First-principles data

With TASK, we obtain for H interstitial near the interface of SiO$_2$ and Si$_{0.75}$Ge$_{0.25}$(110) strained to Si (9.4 Å into the Si0.75Ge0.25 from interface 2, bonded to 1 Ge + 1 Si at charge +1, bonded to 1 Si at charge -1) (remark: one site in one model; a metastable level in HSE06; includes a wider rearrangement of the stack; its depth differs with its charge; the same calculation in HSE06 missed its lab check) a 0/-1 trap level above the Si$_{0.75}$Ge$_{0.25}$ valence band edge of 0.26 eV.